Computed values

- antifluorite dilithium selenide: r²SCAN shear modulus 29 GPa, Young's modulus 67 GPa
- MoB2O6 (P1): r²SCAN shear modulus 24 GPa, Young's modulus 58 GPa
- ScGaAl2O6 (R3): r²SCAN shear modulus 117 GPa, Young's modulus 299 GPa
- hexagonal molybdenum monophosphide: r²SCAN shear modulus 146 GPa, Young's modulus 362 GPa